Calculated properties

bare Mo(110) vs. AlN(0001) with θ(NH2) = 0.75 and θ(NH3) = 0.25 per top Al atom, initial uptake of MoO2Cl2 after the inhibitor (dimethylamino)trimethylsilane (100 Pa; a layer with a one-molecule gap in each cell wherever it stays), p_precursor = 10 Pa | transition-state theory on optB88-vdW//r2SCAN+rVV10 (no better than guessing on published processes) (remark: r2SCAN+rVV10 missed its lab check on sticking probabilities; first steps on ideal surfaces, not a film's selectivity; the limits are for a further step that takes 1 s or no time; this approach missed its lab check on selectivity; uptake on AlN is rough; uptake on Mo(110) may be too high) | lower bound on the orders of magnitude by which uptake is faster on Mo(110) than on AlN at 250 °C 3.0 | lower bound on the orders of magnitude by which uptake is faster on Mo(110) than on AlN at 400 °C 3.7 | lower bound on the orders of magnitude by which uptake is faster on Mo(110) than on AlN at 550 °C 4.0 | log10(uptake rate on Mo(110) / uptake rate on AlN) at 250 °C, upper limit 6.0 | log10(uptake rate on Mo(110) / uptake rate on AlN) at 400 °C, upper limit 5.9 | log10(uptake rate on Mo(110) / uptake rate on AlN) at 550 °C, upper limit 5.9